r2SCAN+SOC gives the (1 0 1) face of MgIn2Se4 (space group I-42m, no. 121) (5.2 Å film) an IP of 6.49 eV.